Simulation summary

Q: What does r²SCAN+U give for a (100)-oriented surface of beta-NiB4O7 (outermost layer O, subsurface B)?
A: The surface energy is 0.92 J/m2.

Q: What does HSE give for a defect pair of substitutional Y on the Zr site and F in an interstitial position in monoclinic ZrO2 (remark: Y_Zr–F_i can rearrange into a lower defect; shallow levels aren't counted)?
A: The lowest stable q is -2 e.

Task: estimate the r²SCAN result for a (10-10)-oriented surface of IrRhBaO6 (P312) (outermost layer BaO2, subsurface Ir).
Answer: work function Φ 3.61 eV

Q: What does PBE0 give for a defect pair of substitutional C on the O site and substitutional Mo on the In site in bixbyite In2O3 (remark: the host may rearrange around C_O–Mo_In(+8); C_O–Mo_In(+8) may not be converged; C_O(+5) may not be converged; a level of C_O–Mo_In may be missing)?
A: The association energy (positive = bound) for (C(O)-Mo(In))^{••••••••} formed from C(O)^{•••••} + Mo(In)^{•••} is -4.44 eV.

Task: estimate the r²SCAN+U result for a (10-14)-oriented surface of calcite-type CrBO3 (outermost layer O, subsurface CrBO, from the bulk band edges).
Answer: conduction band minimum below the vacuum level 4.20 eV

Q: What does r²SCAN+rVV10 give for a (100)-oriented surface of Y3LaSe6 (P21/m) (outermost layer Se, subsurface Y, Se and Se, from the bulk band edges)?
A: The IP is 5.14 eV.

Task: estimate the HSE result for a defect pair of substitutional Na on the Zn site and substitutional Na on the Zn site in ZnO.
Answer: (-/2-) thermodynamic transition level above the valence band edge 1.04 eV and (-/2-) thermodynamic transition level below the conduction band edge 1.50 eV

Task: estimate the r²SCAN result for a (100)-oriented surface of VMn2Ge (Fm-3m) (outermost layer 2 Mn, subsurface VGe and, on the other side, outermost layer VGe, subsurface 2 Mn).
Answer: surface energy γ̄ (mean of top and bottom surfaces) 1.50 J/m2 and average isotropic surface stress (positive = tensile) 2.2 N/m

Q: What does r²SCAN+rVV10 give for a (001)-oriented surface of In2BaAs2 (P2/m) (outermost layer In, subsurface As, from the bulk band edges)?
A: The conduction band minimum below the vacuum level is 3.16 eV.

Task: estimate the HSE result for P on Te's site next to P on Te's site in ZnTe (F-43m) (remark: another spin is within 0.1 eV).
Answer: total magnetization for charge state q = 0 0 μ_B

Q: What does r²SCAN give for a self-trapped electron in In2Ge2O7 (Fd-3m) (remark: no self-trapped carrier was found)?
A: The trapping energy is 0.00 eV.

Task: estimate the r²SCAN result for a (20-1)-oriented surface of Co3Si4 (C2/m) (outermost layer Si, subsurface Si and Co).
Answer: work function Φ 4.73 eV